Within r²SCAN, V₃Au₂ [I4/mmm, #139] (remark: without LO-TO splitting) is found to have an ω_max(Γ) of 319 1/cm.

VCu4 [C2/m] was studied in PBEsol+SOC (remark: not the ground state), where its net spin moment equals 0.00 μ_B/atom.